Computed values

Cleavage along a (100) plane doped with Mo at Cu sites in cubic Cu (Fm-3m, no. 225) (1 Mo per 4 primitive in-plane unit cells (planar density 3.92 × 10¹⁴ cm⁻²), electrically neutral cell, fracture plane between layers initially 1.79 Å apart) was studied in DFT (r2SCAN), where its normal traction Tn at rigid opening δ = 0.25 Å equals 19.1 GPa, its normal traction Tn at rigid opening δ = 0.45 Å equals 24.2 GPa, its normal traction Tn at rigid opening δ = 0.59 Å equals 25.0 GPa, its normal traction Tn at rigid opening δ = 0.65 Å equals 24.9 GPa, its normal traction Tn at rigid opening δ = 0.9 Å equals 22.2 GPa and its normal traction Tn at rigid opening δ = 1.4 Å equals 13.9 GPa.
An O atom (bonded to 1 In and 2 Ga at 1.85 to 2.10 Å) in a-InGaO (In:Ga = 1:2) (pristine structure from quench run 6) was studied in DFT (r2SCAN) (remark: such values missed their lab check; a learned potential made the glass), where its ¹⁷O NMR quadrupolar coupling parameter C_Q equals 4.08 MHz and its asymmetry ηQ of the quadrupole coupling tensor equals 0.41.
Na on In's site in InAl3P4 (P-43m) (an ordered alloy, in the growth that favours it most, with chemical potentials relative to the elements of -0.73 eV for Na and -0.47 eV for In) was studied in r²SCAN with HSE06 band edges (remark: not checked against measurements), where its defect formation energy of the +1 charge state for EF at the valence band edge equals 2.73 eV, its defect formation energy of the 0 charge state for EF at the valence band edge equals 3.10 eV, its defect formation energy of the -1 charge state for EF at the valence band edge equals 3.91 eV, its defect formation energy of the -2 charge state for EF at the valence band edge equals 5.06 eV and its defect formation energy with EF halfway between the VBM and CBM equals 2.66 eV.
Within r²SCAN+rVV10, adsorbed O3 on clean Cu2O(111) (associative (non-dissociative) adsorption at 0.81 nm⁻²) (remark: the gap nearly closes, so it's sensitive to the cell and method; distant slab atoms move, so it may depend on the cell's size; the surface is metastable, as it has a lower form) is found to have a net charge of the adsorbed species by Bader partitioning of -0.85 e, a shift in the local vacuum level above the surface upon adsorption of 0.41 eV and an absolute net spin population of the adsorbate from Hirshfeld analysis of 0.63 μ_B.
A germanium–lithium defect pair (GeGa–LiGa) in wurtzite GaN (P6_3mc, no. 186) (charge 0, spin 1/2, about Cs symmetry, nucleus: N with 4 Ga at 1.94 to 1.96 Å, 2.99 Å from the atom with the most spin, mean of 2 alike) was studied in DD-PBE0 on HSE06 geometries, where its isotropic hyperfine parameter A_iso of ¹⁴N equals 3.78 MHz, its axial part b of the ¹⁴N hyperfine interaction (A∥ = a_iso + 2b) equals 2.65 MHz, its ¹⁴N nuclear quadrupole coupling constant equals 0.23 MHz and its atomic spin population (Voronoi partitioning) equals 0.047 electrons.
Within PBEsol ΔSCF on r²SCAN+rVV10 geometries, a Cl atom (bonded to Si; accepting 2 H bonds from O) of intact adsorbed SiH3Cl on amorphous HfO2 with a surface OH density of 6.7 nm⁻² (at a coverage of 0.84/nm²) (remark: not checked against measurements; one small patch, and a learned potential made the glass; at best metastable, as a reacted form is lower) is found to have a Cl 2p3/2 binding energy shift relative to Cl bonded to Si in gas-phase SiH3Cl of -3.49 eV.
Within DFT (r2SCAN), an N vacancy near the interface of SiO2 on Si3N4 (model 2) (distance to interface 2 = 0.4 Å, in a-SiO2, Si coordination number 3, EF − E_VBM(a-Si3N4) = 0, μ from the N2 molecule) (remark: one site in one model; the defect moves or rebonds away from this site; not checked against measurements) is found to have a formation energy (q = 0) of 3.87 eV and a formation energy (q = -1) of 5.19 eV.
A gallium–hydrogen defect pair (Ga_Mg–H_i) in cubic MgO (Fm-3m, no. 225) (charge -2, atom: O with 5 Mg at 1.90 to 2.24 Å and 1 Ga at 2.32 Å, 2.1 Å from the defect) was studied in PBEsol ΔSCF on r²SCAN geometries (remark: such values missed their lab check), where its O 1s XPS chemical shift relative to the defect-free host equals -1.94 eV.
Within r²SCAN+rVV10, single Mg atom on freestanding 1H-phase MoTe2 monolayer with two Te vacancies on opposite faces at nearest sites (at the relaxed adatom position) is found to have a QTAIM charge of Mg of 1.48 e, a μ_Mg (Hirshfeld) of 0.00 μ_B, a total magnetisation of 0.0 μ_B and a shortest Mg–Mo interatomic distance of 2.75 angstrom.
Within DFT (r2SCAN), a carbon–carbon defect pair (C_i–C_i) in 4H-SiC (P6_3mc, no. 186) (most stable configuration of each charge state) (remark: not checked against measurements) is found to have a minimum principal component of the elastic dipole tensor for q = 0 (positive = expansive) of 12.3 eV, a middle principal value of the elastic dipole tensor Pij at q = 0 (positive = expands the crystal) of 16.7 eV and a P1 in the 0 charge state (elastic dipole principal values ordered P1 ≥ P2 ≥ P3, positive for dilatation of the crystal) of 64.3 eV.
Within HSEsol, a sulfur–vacancy defect pair (SAs–VGa) in CuAu-type GaInAs2 (ordered phase of the alloy, minimum-energy defect configuration at each q) (remark: not checked against measurements) is found to have a lowest principal value of the defect elastic dipole, q = -2, Fermi energy at the valence-band maximum (expansion positive) of -9.9 eV, a middle eigenvalue of the elastic dipole tensor, charge state -2, EF at the valence band maximum (positive for lattice expansion) of -7.6 eV and a maximum principal elastic dipole, charge -2, EF − E_VBM = 0 (positive for expansion) of -5.3 eV.
gaseous TaCl4(SMe) (name: tetrachloro(methanethiolato)tantalum) was studied in binary-encounter-Bethe (BEB) theory on G0W0 levels//ωB97X-D3(BJ) (remark: not checked against measurements), where its peak total electron-impact ionisation cross-section equals 25.1 Å² and its E(σ_max) for electron-impact ionization equals 68 eV.
The band of the symmetric C-H stretch of CH2 bonded to N and Ru (mixed with the symmetric C-H stretch of CH3 bonded to N; one mode per cell) at the reacting site after the step NMe2* → MeN=CH2* + H* (earlier: NMe2 is adsorbed alone) on pristine Ru(0001) (slab model with a cell area of 1.0 nm²) was studied in rev-vdW-DF2 (remark: not checked against measurements; the product may have lower forms), where its absolute IR intensity A per cell (E-field perpendicular to the surface) equals 11 km/mol.
gaseous AlHMe (name: hydrido(methyl)aluminium) was studied in binary-encounter-Bethe (BEB) theory on G0W0 levels//ωB97X-D3(BJ) (remark: not checked against measurements), where its total electron-impact ionization cross section Q_ion(50 eV) equals 7.50 Å², its total electron-impact ionization cross section Q_ion(70 eV) equals 7.44 Å², its total electron-impact ionization cross section Q_ion(100 eV) equals 6.86 Å², its total electron-impact ionization cross section Q_ion(200 eV) equals 5.04 Å², its total electron-impact ionization cross section Q_ion(500 eV) equals 2.79 Å² and its total electron-impact ionization cross section Q_ion(1000 eV) equals 1.65 Å².
The band of the O-H stretch of weakly hydrogen-bonded OH bonded to Si (one mode per cell) at the reacting site before the step O-MoCl4* + N2H4 → O-MoCl3(NHNH2)* + HCl (earlier: MoCl5 binds at O-H and loses Cl as HCl) on hydroxylated α-cristobalite SiO2(101) (single silanols, 4.9 OH/nm²) (slab model with a cell area of 1.6 nm²) was studied in r²SCAN+rVV10 (remark: such values missed their lab check in r2SCAN+rVV10; rough for a hydrogen-bonded group), where its band position with Morse anharmonic correction equals 3467 1/cm.
a regular O atom near the interface of Al2O3 on cation-terminated In0.5Ga0.5As(001) (1.5 Å into the amorphous Al2O3 from interface 2, the lower cation-terminated (001) face of In0.5Ga0.5As against Al2O3, total charge +1, reaction: H in a bond of the channel → H on the interface's O) was studied in DFT (r2SCAN) (remark: one path at one site in one model; the bonds that change differ from those named; not checked against measurements), where its activation barrier in the forward direction equals 0.90 eV.